DFT results

With SevenNet-0 (machine-learned potential), we obtain for tin titanium oxide (SnTi2O6) (C222, orthorhombic) a volume per atom of 21 Å^3/atom.

Calculations on lithium cadmium strontium hydride (Li2CdSrH6) (P4/mmm, tetragonal) with DFT-PBE yield a density of electronic states g(E) within roughly 0.2 eV on either side of the Fermi level of 0.094 states/eV per atom.

With DFT-PBEsol, we obtain for ordered Sc0.5In0.5N (R-3m, rhombohedral) an effective mass of electrons of 0.70 m₀.

Calculations on calcium cerium cobalt oxide (CaCeCoO4) (Aem2, orthorhombic) with DFT (LDA) yield a net spin moment of 0.0 μ_B/atom.

With DFT-PBE, we obtain for scandium tantalum oxide (ScTaO4) (P-4m2, tetragonal) a hole effective mass mh* harmonically averaged over directions of 1.304 m₀.

With GLLB-SC, we obtain for AlBN2 (Pmm2, orthorhombic) a theoretical energy band gap of 4.6 eV.

Calculations on MnCdCu4Si2Se8 (Pm) with DFT-PBEsol yield an E_f of -0.3 eV/atom.

Calculations on TlCl (F-43m) with DFT-PBE yield a unit-cell parameter a of 7.198 Å, a calculated density of 4.272 g/cm^3 and a ⟨dNN⟩ of 3.117 Å. In the lab, TlCl (CsCl type (B2), Pm-3m) shows a density of 7 g/cm³.

Calculations on PdNi3Si4 (Pm) with GFN1-xTB (tight binding) (remark: doubtful: it relaxed to a cell whose proportions differ from the given one's by over 8%) yield a bulk modulus B of 100 GPa.

Calculations on ordered SnSe0.5S0.5 (Pmc21, orthorhombic) with MACE-MPA-0 (machine-learned potential) yield a volume per atom of 28 Å^3/atom.

With optB88-vdW, we obtain for Ti3CN2 (C2/m, monoclinic) a volume per atom of 10 Å^3/atom.

With GFN1-xTB (tight binding), we obtain for corundum-type Ti2O3 (uniaxial ε_[11-20] = +1%, ε⊥ = 0) a density of electronic states g(E) within roughly 0.2 eV on either side of the Fermi level of 1.830 states/eV per atom, a strain-induced change in total energy of 0.982 meV/atom and a uniaxial stress σ (positive in tension) of 2.406 GPa.

Calculations on YCuOS (Pmm2, orthorhombic) with DFT-PBEsol yield a volume per atom of 17 Å^3/atom.

Calculations on In3AsSb2 (Imm2, orthorhombic) (-0.75% axial strain in the [100] direction) with DFT-PBEsol yield a lowest q = 0 optical phonon frequency ν_opt (minus sign if imaginary) of 34.12 cm-1.

With PBE+D3(BJ), we obtain for AuSbPI (Pmc21, orthorhombic) a density of electronic states g(E) within roughly 0.2 eV on either side of the Fermi level of 0.511 states/eV per atom.

Calculations on Cu2GaInO4 (P-3m1) with MACE-MPA-0 (machine-learned potential) yield a lowest q = 0 optical phonon frequency ν_opt (minus sign if imaginary) of 44.71 cm-1.